Computed values

When an O atom (of a hydroxyl; neighbours Zn at 1.96 Å (which has 4 O), Ga at 2.08 Å (5 O), Zn at 2.31 Å (5 O); H at 0.970 Å; 0.97 Å from the defect) at interstitial H (charge -1; as a hydroxyl; nearest metals Zn at 2.4 Å, Ga at 2.4 Å, Zn at 2.7 Å, In at 3.1 Å and In at 3.3 Å) in amorphous InGaZnO4 is calculated with HSE06 ΔSCF on r²SCAN geometries (remark: a learned potential made the glass; metals trap two of the electrons, and in HSE06 such forms are almost never as stable as charge +1; includes a lasting rearrangement of the glass; without the cell's charged background, about 0.2 eV higher per unit of positive charge), the core-level O 1s binding-energy shift (relative to its element's mean in the defect-free film) is 1.46 eV.

When an O atom (bonded to 2 Si at 1.62 Å with an angle of 124°; 3.3 Å from the defect's centre; 5.0 Å into the amorphous SiO2 from the interface) at an O vacancy (charge 0; 5.2 Å into the amorphous SiO2 from the interface) in a stack of SiO₂ on (001) silicon (model 2) is calculated with PBEsol ΔSCF on HSE06 geometries (remark: atoms' shifts narrowly missed their lab check; one small model of the interface), the core-level O 1s binding-energy shift (relative to the same atom without the defect) is 0.05 eV, the initial-state part of the O 1s shift (relative to the same atom without the defect) is 0.10 eV and the final-state (screening) part of the O 1s shift (relative to the same atom without the defect) is -0.05 eV.

We ran r²SCAN ΔSCF on r²SCAN+rVV10 geometries on an O atom (in C2H3O; bonded to C, and to Si of the surface) of reacted acetic acid (split into C2H3O (on Ni and Si) and OH (on Si)) on clean NiSi(010) (Pnma setting, b the shortest axis) (areal coverage of 0.89 per square nanometer) (remark: not checked against measurements; the thin slab distorts; the surface is metastable, as it has a lower form; other products may be lower) and found that its core-level O 1s binding-energy shift (relative to O bonded to C in gaseous AcOH, after adding the adsorbate-free surface's work function) is -2.18 eV, its initial-state part of the O 1s shift (relative to O bonded to C in gaseous AcOH, after adding the adsorbate-free surface's work function) is 1.49 eV and its final-state (screening) part of the O 1s shift (relative to O bonded to C in gaseous AcOH, after adding the adsorbate-free surface's work function) is -3.67 eV.

We ran HSE06 ΔSCF on r²SCAN geometries on a pair made of a native oxygen interstitial and sulfur at the oxygen position in β-Ga₂O₃ (charge 0, on the O site with 3 Ga at 1.84 to 1.94 Å, atom: O with 1 S at 1.55 Å and 2 Ga at 1.97 Å, part of the defect) (remark: such values missed their lab check) and found that its core-level O 1s binding-energy shift (relative to the mean over O's sites in the perfect crystal) is 0.67 eV.

When an O atom (neighbours Ga at 1.77 Å (which has 4 O), Ga at 1.79 Å (5 O)) in amorphous gallium zinc oxide with an atomic Ga:Zn ratio of 5:1 (pristine, quenched model 1) is calculated with LAK ΔSCF on r²SCAN geometries (remark: not checked against measurements; a learned potential made the glass), the core-level O 1s binding-energy shift (relative to its element's mean in the defect-free film) is -0.99 eV.

When a pair made of the oxygen interstitial and the hydrogen interstitial in 4H-SiC (4H polytype, charge -1, atom: O with 1 C at 1.41 Å and 1 Si at 1.63 Å, part of the defect) is calculated with r²SCAN ΔSCF (remark: such values missed their lab check), the core-level O 1s binding-energy shift (relative to O on C's site at charge +2) is -3.17 eV, the initial-state part of the O 1s shift (relative to O on C's site at charge +2) is -3.86 eV and the final-state (screening) part of the O 1s shift (relative to O on C's site at charge +2) is 0.69 eV.

When a pair made of carbon at the aluminum position and carbon at the aluminum position in α-Al₂O₃ (charge -2, atom: O with 3 Al at 1.74 to 1.82 Å, 2.0 Å from the defect) is calculated with r²SCAN ΔSCF (remark: such values missed their lab check), the core-level O 1s binding-energy shift (relative to the perfect crystal) is -2.07 eV, the initial-state part of the O 1s shift (relative to the perfect crystal) is -2.26 eV and the final-state (screening) part of the O 1s shift (relative to the perfect crystal) is 0.19 eV.

When a pair made of a missing silicon atom and carbon at the silicon position in alpha-quartz SiO₂ [P3₂21] (charge 0, atom: O with 2 O at 1.42 to 1.49 Å, part of the defect) is calculated with HSE06 ΔSCF on r²SCAN geometries (remark: such values missed their lab check), the core-level O 1s binding-energy shift (relative to the perfect crystal) is 2.90 eV.

We ran r²SCAN ΔSCF on HSE06 geometries on an O atom (bonded to 1 H at 1.03 Å, 1 C at 1.57 Å and 1 Si at 1.79 Å; bonded to the added H; 0.7 Å into the amorphous SiO2 from the interface at the C face (000-1) of 4H-SiC) at interstitial H (charge +1; 0.8 Å into the amorphous SiO2 from the interface at the C face (000-1) of 4H-SiC) in a stack of nitrided SiO2 on the polar faces of 4H-SiC (remark: atoms' shifts narrowly missed their lab check; one small model of the interface) and found that its core-level O 1s binding-energy shift (relative to the same atom without the defect) is 2.77 eV.

When an O atom (neighbours Zn at 2.02 Å (which has 4 O), Zn at 2.04 Å (4 O), Zn at 2.05 Å (4 O), In at 2.20 Å (5 O); 2.07 Å from the defect) at an O vacancy (charge +2; the missing O was bonded to 1 In and 3 Zn; nearest metals Zn at 1.9 Å, In at 2.6 Å, Zn at 2.7 Å, Zn at 2.7 Å and Zn at 3.1 Å) in amorphous In-Zn oxide (In:Zn = 1:3) is calculated with HSE06 ΔSCF on r²SCAN geometries (remark: not checked against measurements; a learned potential made the glass; without the cell's charged background, about 0.2 eV higher per unit of positive charge), the core-level O 1s binding-energy shift (relative to its element's mean in the defect-free film) is 0.63 eV.

When N on O's site next to interstitial H in monoclinic HfO2 [P21/c] (charge +2, on the O site with 3 Hf at 2.04 to 2.14 Å, atom: O with 1 N at 1.49 Å and 3 Hf at 2.21 to 2.26 Å, 1.5 Å from the defect) is calculated with PBEsol ΔSCF on r²SCAN geometries (remark: such values missed their lab check), the core-level O 1s binding-energy shift (relative to the same site in the perfect crystal) is 2.85 eV and the core-level O 1s binding-energy shift (relative to the mean over O's sites in the perfect crystal) is 2.61 eV.

When a surface O atom (bonded to 2 La, and to Hf of the adsorbate; 0.2 Å below the adsorbate-free surface's top heavy atom; one of 2 alike) beside the adsorbed product of the step O-H* + O-Hf(NEtMe)3* → (O)2Hf(NEtMe)2* + HNEtMe (earlier: Hf(NEtMe)4 binds at O-H and loses NEtMe as HNEtMe) on hydroxyl-terminated hexagonal La₂O₃(0001) with a surface OH density of 10.0 nm⁻² (areal coverage of 0.83 per square nanometer) is calculated with PBEsol ΔSCF on r²SCAN+rVV10 geometries (remark: its lab check passed, but had no case like this; one of several forms of this termination; the surface is metastable, as it has a lower form; the substrate's O line converged slowly; the product may have lower forms; a little less sure, as it converged slowly), the core-level O 1s binding-energy shift (relative to the substrate's own line) is 0.35 eV.

When an O atom (neighbours Ga at 1.84 Å (which has 4 O), Ga at 1.89 Å (4 O), In at 2.23 Å (5 O); 2.31 Å from the defect) at interstitial H (charge -1; as H on metal; nearest metals Ga at 1.6 Å, In at 1.8 Å, Ga at 3.3 Å, In at 3.3 Å and In at 3.5 Å) in amorphous indium gallium oxide with an atomic In:Ga ratio of 1:1 is calculated with r²SCAN ΔSCF (remark: not checked against measurements; a learned potential made the glass; usually not the lowest form at this charge; includes a lasting rearrangement of the glass; without the cell's charged background, about 0.2 eV higher per unit of positive charge), the core-level O 1s binding-energy shift (relative to its element's mean in the defect-free film) is -0.21 eV.

We ran LAK ΔSCF on r²SCAN geometries on an O atom (neighbours Ga at 1.82 Å (which has 4 O), Ga at 1.83 Å (4 O), In at 2.20 Å (6 O)) in amorphous In-Ga-Zn oxide (In:Ga:Zn = 4:2:3) (defect-free, quenched sample 3) (remark: not checked against measurements; a learned potential made the glass) and found that its core-level O 1s binding-energy shift (relative to its element's mean in the defect-free film) is -0.21 eV.

We ran PBEsol ΔSCF on HSE06 geometries on an O atom (bonded to 2 Si at 1.63 Å with an angle of 130°; 5.9 Å into the amorphous SiO2 from the interface) in a stack of non-crystalline HfO₂ layer over a non-crystalline SiO₂ underlayer (remark: atoms' shifts narrowly missed their lab check; one small model of the interface; includes this model's interface dipole) and found that its core-level O 1s binding-energy shift (relative to the mean line inside the amorphous HfO2) is 1.81 eV, its initial-state part of the O 1s shift (relative to the mean line inside the amorphous HfO2) is 0.22 eV and its final-state (screening) part of the O 1s shift (relative to the mean line inside the amorphous HfO2) is 1.59 eV.

We ran HSE06 ΔSCF on an O atom (bonded to 2 Ge at 1.74 Å with an angle of 143°; 5.6 Å into the amorphous GeO2 from the interface) in a stack of GeO2 on Ge(110) (remark: atoms' shifts narrowly missed their lab check; one small model of the interface) and found that its core-level O 1s binding-energy shift (relative to the mean line inside the amorphous GeO2) is 0.07 eV.

When an O atom (bonded to C, and to Rh of the surface) of intact adsorbed CF3COOH on clean Rh(111) surface (areal coverage of 1.01 per square nanometer) is calculated with RPBE ΔSCF on r²SCAN+rVV10 geometries (remark: not checked against measurements), the core-level O 1s binding-energy shift (relative to O bonded to C in gaseous CF3COOH, after adding the adsorbate-free surface's work function) is -4.05 eV.

We ran r²SCAN ΔSCF on an O atom (neighbours In at 2.04 Å (which has 5 O), In at 2.04 Å (5 O), In at 2.13 Å (6 O); 2.35 Å from the defect) at an O vacancy (charge +2; the missing O was bonded to 3 In and 1 Zn; nearest metals In at 2.3 Å, In at 2.7 Å, Zn at 2.7 Å, In at 2.8 Å and In at 3.4 Å) in amorphous In-Ga-Zn oxide (In:Ga:Zn = 5:1:3) (remark: not checked against measurements; a learned potential made the glass; includes a lasting rearrangement of the glass; without the cell's charged background, about 0.2 eV higher per unit of positive charge) and found that its core-level O 1s binding-energy shift (relative to its element's mean in the defect-free film) is -0.48 eV.

When an O atom (bonded to 1 H at 1.02 Å and 2 Al at 1.75 to 1.81 Å; bonded to the added H; 3.6 Å into the amorphous Al2O3 from the interface) at interstitial H (charge +1; 4.1 Å into the amorphous Al2O3 from the interface) in a stack of non-crystalline Al₂O₃ layer over a non-crystalline In₃GaZn₂O₈ underlayer is calculated with PBEsol ΔSCF on HSE06 geometries (remark: atoms' shifts narrowly missed their lab check; one small model of the interface; includes a wider rearrangement of the stack; includes this model's interface dipole), the core-level O 1s binding-energy shift (relative to the mean line inside the amorphous In3GaZn2O8 without the defect) is 2.15 eV, the initial-state part of the O 1s shift (relative to the mean line inside the amorphous In3GaZn2O8 without the defect) is 0.37 eV and the final-state (screening) part of the O 1s shift (relative to the mean line inside the amorphous In3GaZn2O8 without the defect) is 1.78 eV.

When an O atom (bonded to 3 Hf at 2.05 to 2.11 Å; 4.0 Å from the defect's centre; 3.9 Å into the amorphous HfO2 from the interface) at an O vacancy (charge +2; 5.8 Å into the amorphous HfO2 from the interface) in a stack of amorphous HfO2 on amorphous InGa3Zn2O8 is calculated with r²SCAN ΔSCF on HSE06 geometries (remark: atoms' shifts narrowly missed their lab check; one small model of the interface), the core-level O 1s binding-energy shift (relative to the same atom without the defect) is 0.50 eV.

We ran PBEsol ΔSCF on HSE06 geometries on an O atom (bonded to 3 Al at 1.75 to 1.89 Å; 5.3 Å from the defect's centre; 3.4 Å into the amorphous Al2O3 from the interface at the Ga face (0001) of Al0.25Ga0.75N) at an O vacancy (charge +1; spin moment 1 μB; 4.8 Å into the amorphous Al2O3 from the interface at the Ga face (0001) of Al0.25Ga0.75N) in a stack of Al₂O₃/Al₀.₂₅Ga₀.₇₅N(0001) stack (remark: atoms' shifts narrowly missed their lab check; one small model of the interface; the glass has partly ordered; the mean of any spin-split line; atoms move off their sites) and found that its core-level O 1s binding-energy shift (relative to the mean line inside the amorphous Al2O3 without the defect) is 0.25 eV.

We ran PBEsol ΔSCF on r²SCAN geometries on an O atom (bonded to 4 Zr at 2.20 to 2.23 Å; 4.4 Å into the monoclinic ZrO2(010) from the electrode's outer plane) in a stack of m-ZrO₂(010) with TiN(001) top and bottom electrodes and 5.5 additional O atoms per nm² (remark: atoms' shifts narrowly missed their lab check; one small model of the interface; the shift's zero is unsure by a few tenths of an eV) and found that its core-level O 1s binding-energy shift (relative to the mean line 3 to 5.5 Å from the metal in the monoclinic ZrO2(010)) is 0.08 eV, its initial-state part of the O 1s shift (relative to the mean line 3 to 5.5 Å from the metal in the monoclinic ZrO2(010)) is 0.08 eV and its final-state (screening) part of the O 1s shift (relative to the mean line 3 to 5.5 Å from the metal in the monoclinic ZrO2(010)) is 0.00 eV.

When the O atom (of those within 4 Å) whose 1s level changes most at an O vacancy (charge +2) in a-In–Ga–Zn–O with cation ratio In:Ga:Zn = 3:1:2 is calculated with r²SCAN ΔSCF (remark: not checked against measurements; a learned potential made the glass; without the cell's charged background, about 0.2 eV higher per unit of positive charge; some sites include a lasting rearrangement of the glass), the core-level O 1s binding-energy shift (relative to its element's mean in the defect-free film, mean over the 3 sites where it's bonded to 1 In, 1 Ga and 1 Zn) is 0.35 eV.

When an O atom (bonded to 2 Si at 1.61 Å with an angle of 144°; 5.7 Å into the amorphous SiO2 from the interface) in a stack of SiO₂ on Si₀.₇₅Ge₀.₂₅(001) biaxially strained to the Si lattice constant is calculated with HSE06 ΔSCF (remark: atoms' shifts narrowly missed their lab check; one small model of the interface; the alloy is an ordered stand-in), the core-level O 1s binding-energy shift (relative to the mean line inside the amorphous SiO2) is -0.01 eV.